ordered GeSe0.75S0.25 (space group #2), point defect Cu_i, atomically ordered alloy | DFT-HSE06 | distance from the Cu atom to its nearest neighbour, Ge (charge +1): 2.36 Å
P at the coincidence interface of Ir(111) with Ti-terminated TiN(111), one solute atom per 1.02 nm², matched at 16:13 surface cells, rotated by 13.9°, TiN strained by 0.8% and 0.8% | DFT-r2SCAN (remark: not checked against measurements; an idealized interface, with no sites tried inside the TiN) | segregation energy from a substitutional site in bulk Ir (negative if bound) (most stable site): -1.06 eV
half-monolayer (2×1) phase of O in triply coordinated sites on Mo(110), surface O atom (bonded to 3 Mo, and to Hf of the adsorbate; 0.1 Å above the adsorbate-free surface's top heavy atom; one of 2 alike) beside intact adsorbed HfBr4, coverage = 0.89/nm2 | r2SCAN on r2SCAN+rVV10 geometries (remark: partly dissociated, with a bond stretched by over 18%) | Bader charge of O (ground state): -1.21 e | Bader charge of O (with the core hole, counting its charge): -0.81 e | range of the initial-state O 1s shifts over the like atoms (highest less lowest): 0.17 eV
amorphous ternary oxide containing indium and gallium in a mole ratio of 1 to 2, Ga atom (neighbours O at 1.87, 1.88 and 1.92 Å; H at 1.54 Å; nearest metal In at 2.93 Å; 1.54 Å from the defect) at an O vacancy holding two H (charge 0; as two H on metals; the missing O was bonded to 1 In and 2 Ga; nearest metals Ga at 1.9 Å, In at 2.4 Å, In at 3.1 Å, Ga at 3.3 Å and Ga at 3.4 Å) | DFT-r2SCAN (remark: not checked against measurements; a learned potential made the glass; includes a lasting rearrangement of the glass; with the core hole its sign may differ) | initial-state Ga 1s binding-energy shift (relative to its element's mean in the defect-free film): -0.23 eV | initial-state Ga 1s binding-energy shift (relative to the same atom without the defect): -0.09 eV
amorphous In-Ga-Zn oxide (In:Ga:Zn = 1:1:4), 12 non-hydroxyl O atoms (those within 4 Å of the defect) at interstitial H (charge -1; as a hydroxyl; nearest metals Zn at 2.5 Å, In at 2.5 Å, Zn at 2.6 Å, Zn at 2.6 Å and In at 2.7 Å) | DFT-r2SCAN (remark: not checked against measurements; a learned potential made the glass; it may ionize in a larger cell; metals trap two of the electrons, and in HSE06 such forms are almost never as stable as charge +1; includes a lasting rearrangement of the glass; without the cell's charged background, about 0.2 eV higher per unit of positive charge) | mean initial-state O 1s binding-energy shift (relative to the same atoms without the defect): 0.12 eV
the reaction CH2CCH* → CH2CC* + H* on N-terminated ε-TaN(10-11) | rev-vdW-DF2 | C-H distance in the transition state (breaking bond): 1.76 Å | magnitude of the transition state's imaginary frequency (rigid slab): 672 cm-1 | net Bader charge on the adsorbate in the transition state: -1.62 e | zero-point correction to the forward barrier: -0.14 eV
Ta (space group Im-3m), in tension along [221], other stresses relaxed | DFT-r2SCAN | lowest phonon frequency (over a small supercell's wavevectors without the translations, negative if imaginary, at 17.5% tensile strain): 1.15 THz | lowest phonon frequency (over a small supercell's wavevectors without the translations, negative if imaginary, at 20% tensile strain): 0.62 THz
NH3 adsorbed on a bare IrO2(110) slab, adsorbed as the whole molecule, 0.83 per square nanometre | RPBE (remark: the same calculation in r2SCAN+rVV10 missed its lab check; the thin slab distorts) | adsorption energy (negative if bound): -1.83 eV